Computed values

compound, symmetry, functional, remark, mean electron mass [m_e]
NbScO4, C2/m, LDA, -, 0.99
K4Na3LiS2Se2, Fmm2, PBEsol, -, 0.27
YSbV2O8, I-4m2, vdW-DF3-opt2, -, 1.48
Al5P2SbAs2, C2, r²SCAN, doubtful, 0.32
CdLiCsS2, P3m1, r²SCAN, -, 0.25
PbRhTiLi, F-43m, MS2, doubtful, 7.07
K2SCl6, Fm-3m, HLE17, -, 0.80
Rb2YBiTe4, P2/m, AM05, doubtful, 0.22